## H/Si(001)-(2×1), reaction SiHCl3(g) + H* → SiHCl2* + HCl(g) (exchange with a surface group; the two bonds swap partners) at a surface Ge atom next to Ge, periodic surface cell, 2.36 nm²
ωB97M-V//r2SCAN+rVV10 with a CCSD(T) cluster correction results
remark: not checked against measurements
adsorption energy before reaction (negative if bound): -0.39 eV
energy of the separated products relative to the separated reactants: 0.36 eV
reaction energy from separated reactants to adsorbed products, before desorption: 0.20 eV
desorption energy of the gas-phase product: 0.16 eV

## hydroxylated α-quartz SiO2(0001) (9.7 geminal silanols/nm²), etch step (*O)SiF3 + HCl(g) + H2O(g) → *OH + H2O(g) + SiClF3(g) (HCl breaking the last Si-O back bond, with H2O as the proton's relay; once the site has reacted with 1 HF), supercell cross-section 1.44 nm²
rev-vdW-DF2//r2SCAN+rVV10 results
remark: r2SCAN+rVV10 missed its lab check on barriers; a better way to the gas may need less; a proton is already shared or passed in the adsorbed state
overall Ea (max. rise from any state to a later one, incl. desorption): 1.55 eV

## amorphous In-Zn oxide (In:Zn = 1:2), Zn atom (bonded to 4 O; 3.55 Å from the defect) at an O vacancy holding one H (charge +1; as H on metal; the missing O was bonded to 2 In and 2 Zn; nearest metals Zn at 2.0 Å, Zn at 2.1 Å, In at 2.1 Å, In at 2.4 Å and Zn at 3.4 Å)
r²SCAN results
remark: such values missed their lab check; a learned potential made the glass; the sign means little, as η is near 1
⁶⁷Zn C_Q: 20.0 MHz
ηQ: 0.93

## otherwise H-covered Si(001)-2×1, band of the twist of SiH2 bonded to Cl and Sn (one mode per cell) at the reacting site after the step SiH2Cl2(g) → SiH2Cl* + Cl* (at the two atoms of one dimer (bare Si and bare Sn)), 2.4 nm² cell
GGA-PBEsol results
remark: the product may have lower forms
ω_harm: 650 cm^-1

## gas-phase dissociative electron attachment e⁻ + AlH2(OEt) → AlH(OEt)⁻ + H
ωB97M-V//ωB97X-D3(BJ) results
remark: not checked against measurements
thermochemical threshold at 0 K: 2.42 eV

## Ru(0001), with a quarter layer of O in hcp hollows (2×2), C atom (bonded to 3 H and Hf, and to Ru of the surface) of intact adsorbed HfCp2Me2, coverage 0.99 per nm²
r2SCAN+rVV10 results
remark: at best metastable, as a reacted form is lower
shortest C-H bond distance: 1.09 angstrom
d_max(C–H): 1.11 angstrom
interatomic distance between bonded C and Hf atoms: 2.35 angstrom
r(C_ads–Ru_surf): 2.15 angstrom
height above the topmost non-hydrogen atom of the adsorbate-free surface: 1.0 angstrom

## atomic Ti adsorbed on Si-terminated C54-TiSi2(111)
rev-vdW-DF2 results
minimum Ti-Ti bond length between adsorbate and surface: 2.51 angstrom
closest Ti(ads)–Si(surf) contact: 2.56 angstrom

## V_O + H near the interface of a-Al2O3 on bixbyite In2O3(001), in bixbyite In2O3, 2.4 Å from interface 1
HSE06 results
remark: one site in one model; the passivant doesn't stay bonded at the defect; its depth differs with its charge
net magnetic moment (spin only) in charge state +3: 0.00 μB
shortest interatomic distance from the H atom to a bonded neighbour, O, charge state +3: 0.990 angstrom
IAO-based partial atomic charge on H at total charge +3: 0.38 e

## dissociative electron ionization of gaseous Al(OAc) to rearranged OAc⁺ + Al + 2e⁻
B2GP-PLYP-D3(BJ)//ωB97X-D3(BJ) results
remark: not checked against measurements
thermochemical threshold at 0 K: 12.93 eV

## β-Si3N4(0001) with NH2 and NH coverages of 6.0 and 6.0 nm⁻², band of the Mo-C stretch of C bonded to Mo and O (the lower in wavenumber of 2 such; one mode per cell) at the reacting site after the step Mo(CO)6 → Mo(CO)5* + CO, supercell cross-section 1.5 nm²
rev-vdW-DF2 results
remark: not checked against measurements; the product may have lower forms
IIR per cell (E ⊥ surface): 2.1 km/mol

## Be-doped wurtzite AlN with 6.25% cation substitution and compensating N vacancies on 2.08% of N sites, fully relaxed Al45Be3N47 supercell, one special quasi-random structure
r2SCAN+rVV10 results
√(C33^D/ρ): 10.98 km s⁻¹

## perovskite-type SrTiO3 in which barium replaces 1 of the strontium atoms in 4 formula units, (110) film biaxially strained by 0%, Pm structure, pseudo-cubic cell with a ≤ b
LDA results
remark: the same calculation in PBEsol on the r2SCAN+rVV10 structure missed its lab check; for one orientation of the dopants; its symmetry isn't settled
aa component of the electronic dielectric tensor: 6.32
relative permittivity at optical frequencies for E ∥ b: 6.32
high-frequency relative permittivity parallel to the c axis: 6.34

## c-CH2CH2CH2CHCHCH/Cu(111)
r2SCAN+rVV10//rev-vdW-DF2 results
remark: the same calculation in rev-vdW-DF2 missed its lab check
formation energy referenced to gas-phase CH4 and H2: 5.76 eV

## dissociative electron capture by gaseous IrCl2Br to give IrCl2 + Br⁻
ωB97M-V//ωB97X-D3(BJ) results
remark: not checked against measurements
thermochemical threshold at 0 K: -1.42 eV

## 2H-MoS2 (P63/mmc), Sb_Mo, under the most favourable growth conditions for the dopant, Δμ_Sb = -0.79 eV and Δμ_Mo = -2.97 eV relative to the elemental phases
r2SCAN+rVV10 with HSE06 band edges results
remark: not checked against measurements
defect formation energy at the valence band maximum (q = 0): 3.56 eV
defect formation energy at the valence band maximum (q = -1): 3.89 eV
defect formation energy at the valence band maximum (q = -2): 5.39 eV
defect formation enthalpy with the Fermi energy at midgap: 3.15 eV

## gaseous Ga(acac)⁺, doublet, cation of: (acetylacetonato)gallium
ωB97X-D3(BJ) results
Ga–O distance (center to ligand): 1.843 angstrom
O-Ga-O bond angle: 100 °

## 1.5% biaxially compressed SiO2/Si(001), O atom (bonded to 2 Si at 1.61 to 1.70 Å with an angle of 117°; 3.3 Å from the defect's centre; 0.5 Å into the Si from the interface) at a Si dangling bond (backed by three Si, a model of the Pb1 centre) (charge +1; 1.4 Å into the Si from the interface) in a stack
HSE06 ΔSCF results
remark: atoms' shifts narrowly missed their lab check; one small model of the interface
O 1s CLS vs. the same atom with the defect absent: 0.47 eV

## h-BN (P63/mmc), Mo_i
r2SCAN+rVV10 with HSE06 band edges results
remark: a lower state may be missing; a further charge may be stable
most positive thermodynamically stable charge state: 2 e

## Ge-I, Ca_Ge, relaxed off-site Ca, interstitial–vacancy-like configuration, defect charge -2
HSE06 results
remark: its small supercell probably lowers the symmetry; from a small supercell, whose images affect the defect strongly
minimum principal value of the onsite force-constant tensor Φii of the calcium atom: 3.4 eV/Å²
intermediate principal value of the onsite force-constant tensor Φii of the calcium atom: 3.9 eV/Å²
on-site force constant of Ca along the stiffest direction: 9.1 eV/Å²

## methylated silica glass (SiCOH) with equal numbers of methyl groups and Si atoms (simulation cell Si22C22O33H66), one Ar atom
transition-state theory on r2SCAN+rVV10 results
remark: not checked against measurements; the glass is a bond-switching model; uncertain by an order of magnitude or more; a real film may be far more permeable; in some cells the top is approximate, as no saddle converged, or the gas only turns or shifts at the saddle, or one of the path's saddles is unconfirmed, so the barrier may be too low
decadic logarithm of the gas permeability coefficient in mol/(m s Pa), low-concentration limit, 25 °C, median of 5 model cells: -18.2
decadic logarithm of the gas permeability coefficient in mol/(m s Pa), low-concentration limit, 200 °C, median of 5 model cells: -16.6
decadic logarithm of the gas permeability coefficient in mol/(m s Pa), low-concentration limit, 400 °C, median of 5 model cells: -15.7

## non-crystalline In–Ga–Zn oxide with [In]:[Ga]:[Zn] = 1:1:4, H atom (of a hydroxyl; nearest O at 0.971 and 2.39 Å; its O has Zn at 2.06 Å (which has 5 O), In at 2.12 Å (6 O)) at interstitial H (charge -1; as a hydroxyl; nearest metals In at 2.4 Å, Zn at 2.5 Å, In at 2.6 Å, Zn at 2.6 Å and Ga at 3.5 Å)
LAK on r2SCAN geometries results
remark: such values missed their lab check, which had only other elements; a learned potential made the glass; it may ionize in a larger cell; metals trap two of the electrons, and in HSE06 such forms are almost never as stable as charge +1
²H quadrupolar coupling constant (C_Q): 0.282 MHz
ηQ: 0.03

## Ruddlesden-Popper Sr3Ti2O7 with 2 Ca for Sr in 2 formula units, lowest arrangement found, stress-free, space group Cc, the ideal Ruddlesden-Popper cell's axes a ≤ b, single domain at 0 K and fixed strain
LDA results
remark: the same calculation in r2SCAN+rVV10 missed its lab check; the cell is polar, so this may be a frozen ferroelectric's response
b-axis relative permittivity between −1 and +1 MV/cm: 70.5
field-induced polarization at 1 MV/cm along the b axis, for the stiffer field polarity: 5.66 μC cm⁻²
stored energy density U under an electric field of 1 MV/cm in the less polarizable sense along b: 2.73 J/cm³
P(1 MV/cm) − P(0) along the softer sense of b: 6.64 μC cm⁻²
ESD at 1 MV/cm along b (softer bias polarity): 3.40 J/cm³

## 4H-SiC (P63mc), interstitial Ni
HSE06 results
remark: a lower state may be missing; a further charge may be stable; this method missed its lab check
most positive thermodynamically stable charge state: 2 e
minimum stable charge q_min: 0.00 e

## the reaction Al(Me-amd)Cl2* → AlCl2* + Me-amd* on Al/Rh-terminated RhAl(110), Me-amd: N,N'-dimethylacetamidinate
r2SCAN+rVV10//rev-vdW-DF2 results
remark: this method puts whole depositions too far uphill
ΔE_rxn (species adsorbed separately): 0.27 eV

## non-crystalline In–Ga–Zn oxide with [In]:[Ga]:[Zn] = 1:3:6, O atom (bonded to 1 In, 2 Ga and 1 Zn; 2.72 Å from the defect) at interstitial H (charge -1; as a hydroxyl; nearest metals Ga at 2.4 Å, Zn at 2.5 Å, Zn at 2.6 Å, Zn at 2.7 Å and Ga at 2.9 Å)
r²SCAN results
remark: not checked against measurements; a learned potential made the glass; metals trap two of the electrons, and in HSE06 such forms are almost never as stable as charge +1; includes a lasting rearrangement of the glass; without the cell's charged background, about 0.2 eV higher per unit of positive charge; with the core hole its sign may differ
initial-state chemical shift of the O 1s binding energy from its mean in the defect-free film: 0.28 eV
defect-induced initial-state shift in the O 1s binding energy of the same atom: -0.29 eV

## post-reaction complex of the abstraction RuOF4 + SiH3 → RuOF3 + SiH3F in the gas phase, calculated as a doublet
ωB97M-V//ωB97X-D3(BJ) results
remark: not checked against measurements
H(298 K) − ΣH(free reactants, 298 K): -409.6 kJ/mol

## MoC (P-6m2), dissolved Ru, rich limits set by the pure elements or spontaneous vacancies, ignoring other compounds
r²SCAN results
remark: not checked against measurements
Q_int (equilibrium, Mo-rich, from the most stable site): 9.11 eV
Q_int (equilibrium, C-rich, from the most stable site): 9.54 eV

## otherwise adsorbate-free GaN(11-20) surface, reaction C2H5* + H* → C2H6(g) (recombinative desorption) at two bonded surface atoms (Ga-C2H5 and N-H), periodic surface cell, 1.14 nm²
RPBE//r2SCAN+rVV10 results
remark: not checked against measurements
overall reaction energy, products separated: 0.21 eV
pre-desorption reaction energy (to adsorbed products): 0.44 eV
desorption energy of the gas-phase product: -0.23 eV

## clean amorphous InGaZnO4 surface, reacted InEt3 (split into C4H10In (on O) and C2H5 (on In)), surface coverage 0.86 nm⁻²
r2SCAN on r2SCAN+rVV10 geometries results
remark: one small patch, and a learned potential made the glass; other products may be lower
vacuum-level shift upon adsorption (vs. the adsorbate-free surface): -1.02 eV

## bulk LaCl3 (P63/m), etch reaction LaCl3(s) + 2 CO(g) → LaCl3(CO)2(g)
RPBE//r2SCAN+rVV10 results
remark: only r2SCAN+rVV10 has a lab check's verdict
energy change of the overall reaction per etched atom: 0.92 eV

## hydroxyl-covered (0001) face of alpha-Al2O3 with 15.3 bridged OH groups/nm², band of the O-H stretch of hydrogen-bonded OH bonded to two Al (one mode per cell) at the reacting site before the step O-H* + MoF6 → O-MoF5* + HF, supercell cross-section 1.4 nm²
rev-vdW-DF2 results
remark: not checked against measurements
IIR per cell (E ⊥ surface): 0.2 km/mol

## gas-phase DEA channel Rh(PF3)2 + e⁻ → Rh(PF3)⁻ + PF3
PBE0-D3(BJ)//ωB97X-D3(BJ) results
remark: not checked against measurements
thermochemical threshold at 0 K: 0.30 eV